Calculated properties

## PdPtGe in I-4m2, (100)-oriented surface, 4.0 Å film
rVV10 results
work function: 5.14 eV

## Ti3Co2Ga3 in P-62m, (10-10)-oriented surface, 11.4 Å film
r²SCAN+rVV10 results
work function: 4.17 eV

## ZrNbNiP in P21/m, (010)-oriented surface, 7.1 Å film
LDA results
work function: 4.06 eV

## PdAg3 in P63/mmc, (0001) surface, 11.6 Å film
HSE06 results
remark: doubtful
work function: 4.47 eV

## Mg2Sc2Ir4B in I4/mmm, (101)-oriented surface, 9.4 Å film
HSE12s results
work function: 4.04 eV

## MnPdP in P4/nmm, (100)-oriented surface, 7.3 Å film
HSE06 results
work function: 4.45 eV

## Sc2CoSiGe in C2/m, (010)-oriented surface, 3.9 Å film
r²SCAN+rVV10 results
work function: 3.99 eV

## IrB, (11-20)-oriented slab, about 14 Å thick, with Ru for the outermost Ir
HSE06 results
work function: 4.64 eV